DFT results

DFT-PBEsol gives a neutral cobalt-on-manganese antisite ($\mathrm{Co_{Mn}}$) in MnCo$_{2}$Sn in P4/mmm, #123 (32-atom cell) a density of states N(E) averaged over approximately E$_{F}$ ± 0.4 eV of 0.641 states/eV per atom, a spin polarisation in the vicinity of the Fermi level of 2.65 %, a total spin magnetic moment of the cell of 40.04 Bohr magnetons and a maximum spin magnetic moment on a single atom of 3.231 Bohr magnetons.